Compound & Space group & System & Method & Remark & E_form [eV] \\
\hline
TaNb2Al9 & Immm & neutral Al vacancy (V_Al) (site 4 of 4), 36-atom host supercell, chemical potentials taken from the elemental phases & r2SCAN meta-GGA & - & 2.42 \\
Ta4GeC3 & P-43m & neutral Ta vacancy (V_Ta), 64-atom host supercell, chemical potentials taken from the elemental phases & GGA-PBEsol & doubtful: it includes the strain energy of another functional's geometry & 3.87 \\